Computed values

HfZrTiPd2Ni2As4 (space group Pm), neutral Hf vacancy, 44-atom cell, from the pure elements by PET-MAD-S 1.6 (machine-learned potential) => defect formation enthalpy ΔH_f 2.73 eV
rhombohedral Ca-Pt-Zn compound Ca3PtZn8 (space group R-3m), v_Ca⁰ defect (20-fold site), relative to the pure elements, supercell of 48 atoms by r2SCAN+SOC => defect formation enthalpy ΔH_f 2.23 eV
monoclinic ordered InAs0.25Sb0.75 (space group Pm), v_Sb⁰ defect (site 1 of 3), relative to the pure elements, supercell of 32 atoms by LDA (remark: doubtful: it includes the strain energy of another functional's geometry) => defect formation enthalpy ΔH_f 2.60 eV
tetragonal Y-Ni-Zn compound Y3Ni2Zn (space group P4/mmm), H_i⁰ defect, relative to the pure elements, supercell of 24 atoms by HSE06 (remark: doubtful: it includes the strain energy of another functional's geometry) => defect formation enthalpy ΔH_f -0.53 eV
rhombohedral K2MgC2O6 (space group R-3m), v_O⁰ defect, relative to the pure elements, supercell of 44 atoms by MACE-MPA-0 (machine-learned potential) => defect formation enthalpy ΔH_f 5.15 eV
rhombohedral Cd2Zn3SSe4 (space group R3m), v_Cd⁰ defect (next to 4 Se), relative to the pure elements, supercell of 30 atoms by PBEsol => defect formation enthalpy ΔH_f 2.85 eV
tetragonal indium gallium aluminum phosphide InGa2AlP4 (space group I-4), In_Ga⁰ defect (site 1 of 2), relative to the pure elements, supercell of 40 atoms by r2SCAN => defect formation enthalpy ΔH_f 0.48 eV
triclinic In3Al3P5As (space group P1), As_In⁰ defect (site 1 of 3), relative to the pure elements, supercell of 24 atoms by LDA (remark: doubtful: it includes the strain energy of another functional's geometry) => defect formation enthalpy ΔH_f 1.87 eV
trigonal W-Mo-Pt-Al compound WMoPtAl9 (space group P312), W_Al⁰ defect (site 2 of 4), relative to the pure elements, supercell of 36 atoms by SevenNet-l3i5 (machine-learned potential) => defect formation enthalpy ΔH_f 0.75 eV
CuNiIrS4 (space group Imma), neutral Cu interstitial, 28-atom cell, from the pure elements by HSE06 (remark: doubtful: it includes the strain energy of another functional's geometry) => defect formation enthalpy ΔH_f 0.96 eV
Ba4Rh2AuZn (space group P-6m2), neutral Au vacancy, 32-atom cell, from the pure elements by r2SCAN => defect formation enthalpy ΔH_f 1.57 eV
tetragonal Co-Pd compound Co5Pd3 (space group I4/mmm), Co_Pd⁰ defect (next to 10 Co and 2 Pd), 32-atom cell, Pd-rich growth conditions by r2SCAN => defect formation enthalpy ΔH_f 0.00 eV
In2AlAsSb2 (space group Pm), neutral Sb-on-In antisite (site 4 of 4), 24-atom cell, from the pure elements by optB88-vdW (remark: doubtful: it includes the strain energy of another functional's geometry) => defect formation enthalpy ΔH_f 1.39 eV
rhombohedral lanthanum yttrium selenide LaY4Se5 (space group R-3m), N_i⁰ defect, relative to the pure elements, supercell of 30 atoms by r2SCAN+SOC (remark: doubtful: it includes the strain energy of another functional's geometry) => defect formation enthalpy ΔH_f -1.46 eV
Co5B2Si (space group Fmmm), neutral B-on-Si antisite, 32-atom cell, from the pure elements by r2SCAN => defect formation enthalpy ΔH_f 1.07 eV
RuRh5Pd2 (space group I4/mmm), neutral Ru vacancy, 32-atom cell, from the pure elements by r2SCAN => defect formation enthalpy ΔH_f 1.71 eV